{"compound": "orthorhombic Al1 Ge1 Sc1", "space_group": "Cmcm, no. 63", "method": "r2SCAN", "resistivity temperature coefficient α at 300 K [% per K]": 0.38, "specific electrical resistance at 77 K [micro-ohm cm]": 2.4, "electrical resistivity ρ at 300 K of a 8 nm wire oriented along the most favourable of the three axes [micro-ohm cm]": 31, "300 K current-weighted mean free path of conduction electrons [nm]": 11, "τ_Drude (300 K) [fs]": 14, "electronic thermal conductivity from the Wiedemann–Franz law at 300 K [W/m·K]": 35}
{"compound": "tetragonal Rh4 Sc5 Si10", "space_group": "P4/mbm, no. 127", "method": "PBEsol", "resistivity temperature coefficient α at 300 K [% per K]": 0.36, "specific electrical resistance at 77 K [micro-ohm cm]": 16, "electrical resistivity ρ at 300 K of a 8 nm wire oriented along the most favourable of the three axes [micro-ohm cm]": 53, "300 K current-weighted mean free path of conduction electrons [nm]": 2.6, "τ_Drude (300 K) [fs]": 5.8, "electronic thermal conductivity from the Wiedemann–Franz law at 300 K [W/m·K]": 7.7}
{"compound": "orthorhombic Ca2 Ni1 Pt2", "space_group": "Immm, no. 71", "method": "PBEsol+SOC", "resistivity temperature coefficient α at 300 K [% per K]": 0.36, "specific electrical resistance at 77 K [micro-ohm cm]": 2.7, "electrical resistivity ρ at 300 K of a 8 nm wire oriented along the most favourable of the three axes [micro-ohm cm]": 28, "300 K current-weighted mean free path of conduction electrons [nm]": 18, "τ_Drude (300 K) [fs]": 35, "electronic thermal conductivity from the Wiedemann–Franz law at 300 K [W/m·K]": 48}
{"compound": "hexagonal Hf2 Se1", "space_group": "P63/mmc, no. 194", "method": "PBEsol+SOC", "resistivity temperature coefficient α at 300 K [% per K]": 0.35, "specific electrical resistance at 77 K [micro-ohm cm]": 11, "electrical resistivity ρ at 300 K of a 8 nm wire oriented along the most favourable of the three axes [micro-ohm cm]": 64, "300 K current-weighted mean free path of conduction electrons [nm]": 5.6, "τ_Drude (300 K) [fs]": 16, "electronic thermal conductivity from the Wiedemann–Franz law at 300 K [W/m·K]": 13}
{"compound": "tetragonal Ge6 Rh4 Y1", "space_group": "I-42m, no. 121", "method": "r2SCAN", "resistivity temperature coefficient α at 300 K [% per K]": 0.35, "specific electrical resistance at 77 K [micro-ohm cm]": 12, "electrical resistivity ρ at 300 K of a 8 nm wire oriented along the most favourable of the three axes [micro-ohm cm]": 57, "300 K current-weighted mean free path of conduction electrons [nm]": 4.7, "τ_Drude (300 K) [fs]": 8.6, "electronic thermal conductivity from the Wiedemann–Franz law at 300 K [W/m·K]": 11}
{"compound": "DyZn5", "space_group": "P6/mmm", "method": "r2SCAN", "resistivity temperature coefficient α at 300 K [% per K]": 0.35, "specific electrical resistance at 77 K [micro-ohm cm]": 3.5, "electrical resistivity ρ at 300 K of a 8 nm wire oriented along the most favourable of the three axes [micro-ohm cm]": 22, "300 K current-weighted mean free path of conduction electrons [nm]": 8.7, "τ_Drude (300 K) [fs]": 9.8, "electronic thermal conductivity from the Wiedemann–Franz law at 300 K [W/m·K]": 42}
{"compound": "tetragonal N5 Y4 Zr1", "space_group": "I4/m, no. 87", "method": "r2SCAN", "resistivity temperature coefficient α at 300 K [% per K]": 0.46, "specific electrical resistance at 77 K [micro-ohm cm]": 1.6, "electrical resistivity ρ at 300 K of a 8 nm wire oriented along the most favourable of the three axes [micro-ohm cm]": 43, "300 K current-weighted mean free path of conduction electrons [nm]": 11, "τ_Drude (300 K) [fs]": 13, "electronic thermal conductivity from the Wiedemann–Franz law at 300 K [W/m·K]": 32}
{"compound": "orthorhombic Cu1 Ga1 Ni1 Pt1", "space_group": "Pmmm, no. 47", "method": "r2SCAN", "resistivity temperature coefficient α at 300 K [% per K]": 0.35, "specific electrical resistance at 77 K [micro-ohm cm]": 2.1, "electrical resistivity ρ at 300 K of a 8 nm wire oriented along the most favourable of the three axes [micro-ohm cm]": 24, "300 K current-weighted mean free path of conduction electrons [nm]": 15, "τ_Drude (300 K) [fs]": 25, "electronic thermal conductivity from the Wiedemann–Franz law at 300 K [W/m·K]": 63}
{"compound": "hexagonal Cu1 In3 La3 Pt2", "space_group": "P-62m, no. 189", "method": "PBEsol+SOC", "resistivity temperature coefficient α at 300 K [% per K]": 0.34, "specific electrical resistance at 77 K [micro-ohm cm]": 8.7, "electrical resistivity ρ at 300 K of a 8 nm wire oriented along the most favourable of the three axes [micro-ohm cm]": 28, "300 K current-weighted mean free path of conduction electrons [nm]": 5.6, "τ_Drude (300 K) [fs]": 11, "electronic thermal conductivity from the Wiedemann–Franz law at 300 K [W/m·K]": 17}
{"compound": "SrPtSb", "space_group": "P-6m2", "method": "PBEsol+SOC", "resistivity temperature coefficient α at 300 K [% per K]": 0.34, "specific electrical resistance at 77 K [micro-ohm cm]": 6.1, "electrical resistivity ρ at 300 K of a 8 nm wire oriented along the most favourable of the three axes [micro-ohm cm]": 30, "300 K current-weighted mean free path of conduction electrons [nm]": 5.8, "τ_Drude (300 K) [fs]": 8.1, "electronic thermal conductivity from the Wiedemann–Franz law at 300 K [W/m·K]": 26}
{"compound": "cubic Ca3 Ge4 Ir4", "space_group": "I-43m, no. 217", "method": "PBEsol+SOC", "resistivity temperature coefficient α at 300 K [% per K]": 0.35, "specific electrical resistance at 77 K [micro-ohm cm]": 35, "electrical resistivity ρ at 300 K of a 8 nm wire oriented along the most favourable of the three axes [micro-ohm cm]": 240, "300 K current-weighted mean free path of conduction electrons [nm]": 2.6, "τ_Drude (300 K) [fs]": 6.6, "electronic thermal conductivity from the Wiedemann–Franz law at 300 K [W/m·K]": 3.8}
{"compound": "TiTe2", "space_group": "R-3m", "method": "PBEsol+SOC", "resistivity temperature coefficient α at 300 K [% per K]": 0.35, "specific electrical resistance at 77 K [micro-ohm cm]": 11, "electrical resistivity ρ at 300 K of a 8 nm wire oriented along the most favourable of the three axes [micro-ohm cm]": 55, "300 K current-weighted mean free path of conduction electrons [nm]": 3.8, "τ_Drude (300 K) [fs]": 7.1, "electronic thermal conductivity from the Wiedemann–Franz law at 300 K [W/m·K]": 12}
{"compound": "CaBe2Ge2", "space_group": "P4/nmm", "method": "r2SCAN", "resistivity temperature coefficient α at 300 K [% per K]": 0.40, "specific electrical resistance at 77 K [micro-ohm cm]": 1.5, "electrical resistivity ρ at 300 K of a 8 nm wire oriented along the most favourable of the three axes [micro-ohm cm]": 28, "300 K current-weighted mean free path of conduction electrons [nm]": 18, "τ_Drude (300 K) [fs]": 14, "electronic thermal conductivity from the Wiedemann–Franz law at 300 K [W/m·K]": 61}
{"compound": "tetragonal Al1 Ir2 Nb1", "space_group": "P4/mmm, no. 123", "method": "r2SCAN", "resistivity temperature coefficient α at 300 K [% per K]": 0.36, "specific electrical resistance at 77 K [micro-ohm cm]": 1.5, "electrical resistivity ρ at 300 K of a 8 nm wire oriented along the most favourable of the three axes [micro-ohm cm]": 15, "300 K current-weighted mean free path of conduction electrons [nm]": 16, "τ_Drude (300 K) [fs]": 12, "electronic thermal conductivity from the Wiedemann–Franz law at 300 K [W/m·K]": 84}
{"compound": "TiTaC2", "space_group": "P4/mmm", "method": "PBEsol+SOC", "resistivity temperature coefficient α at 300 K [% per K]": 0.47, "specific electrical resistance at 77 K [micro-ohm cm]": 1.1, "electrical resistivity ρ at 300 K of a 8 nm wire oriented along the most favourable of the three axes [micro-ohm cm]": 18, "300 K current-weighted mean free path of conduction electrons [nm]": 7.1, "τ_Drude (300 K) [fs]": 9.2, "electronic thermal conductivity from the Wiedemann–Franz law at 300 K [W/m·K]": 53}
{"compound": "SmRh3C", "space_group": "Pm-3m", "method": "r2SCAN", "resistivity temperature coefficient α at 300 K [% per K]": 0.38, "specific electrical resistance at 77 K [micro-ohm cm]": 3.5, "electrical resistivity ρ at 300 K of a 8 nm wire oriented along the most favourable of the three axes [micro-ohm cm]": 130, "300 K current-weighted mean free path of conduction electrons [nm]": 38, "τ_Drude (300 K) [fs]": 36, "electronic thermal conductivity from the Wiedemann–Franz law at 300 K [W/m·K]": 33}